Computed values

With HSE06@PBE, we obtain for TlI-type silver monochloride a computed band gap of 1.81 eV. Measurements on AgCl (rock-salt, Fm-3m) find a band gap of 3.2 eV (300 K, indirect).
Calculations on CdSnAs2 (cadmium tin diarsenide) in R-3m with r²SCAN yield an incompressibility of 72 GPa.
Calculations on BeTi in Pm-3m with GGA-PBEsol (remark: without LO-TO splitting) yield a highest-frequency Γ mode without LO–TO splitting of 490 1/cm.
Calculations on V3Co4NiSi4 in Pm (-0.8% biaxial strain parallel to (001)) with GGA-PBE yield a unit-cell parameter a of 5.816 angstrom, a b lattice parameter of 3.539 angstrom, a c of 6.891 angstrom, a density of 6.553 g/cc, a mean nearest-neighbour distance of 2.317 angstrom and a smallest first-neighbour distance of vanadium of 2.498 angstrom.
Calculations on cubic gallium mononitride (+3% biaxial strain parallel to (110)) with GGA-PBEsol yield a hole eff. mass (directional harmonic avg.) of 0.312 mₑ, a strain energy E_s of 24.69 meV/atom and an average in-plane stress (tensile positive) of 11.29 GPa. In experiments on unstrained GaN (wurtzite, P63mc), the hole mass is 0.8 m_e (approximate).
Calculations on Zn2SeTe in P3m1 with PBE+rVV10L yield an incompressibility of 51 GPa.
With GGA-PBEsol, we obtain for Hg6S4SeTe in P3m1 a V/N of 27.5 Å^3/atom.
With PET-MAD-S 1.6+D3(BJ) (machine-learned potential), we obtain for ordered Ge0.5Si0.5O2 in P2_1/c a V/N of 8.5 Å^3/atom.